Computed values

At the HSE level, Ti on the Hf site (Ti<sub>Hf</sub>) in ferroelectric orthorhombic HfO<sub>2</sub> (charge -1, spin 1/2, about C1 symmetry, nucleus: O with 2 Hf at 2.02 to 2.10 Å and 1 Ti at 2.10 Å, 2.1 Å from the atom with the most spin) (remark: the electron may be partly the host's own) shows an isotropic part of the ¹⁷O hyperfine tensor of 3.05 MHz, a ¹⁷O dipolar hyperfine coupling T (A∥ = a<sub>iso</sub> + 2T) of -1.41 MHz, an oxygen-17 quadrupole coupling constant (QCC) of 1.54 MHz, a η<sub>Q</sub> of 0.55, a ∫(ρ↑ − ρ↓) dV over the atom's Voronoi cell of 0.008 electrons and a site-projected net spin of p character (PAW sphere) of -0.003 electrons.

At the HSE level, C on Al's site next to Zn on Al's site in α-Al2O3 [R-3c] (charge +2, spin 1, about C1 symmetry, nucleus: O with 4 Al at 1.86 to 2.03 Å, 2.54 Å from the atom with the most spin) shows an isotropic part of the ¹⁷O hyperfine tensor of -6.06 MHz, a ¹⁷O dipolar hyperfine coupling T (A∥ = a<sub>iso</sub> + 2T) of -7.10 MHz, an oxygen-17 quadrupole coupling constant (QCC) of 1.15 MHz, a η<sub>Q</sub> of 0.77, a ∫(ρ↑ − ρ↓) dV over the atom's Voronoi cell of 0.078 electrons and a s contribution to the site's PAW-sphere spin magnetisation of 0.002 electrons.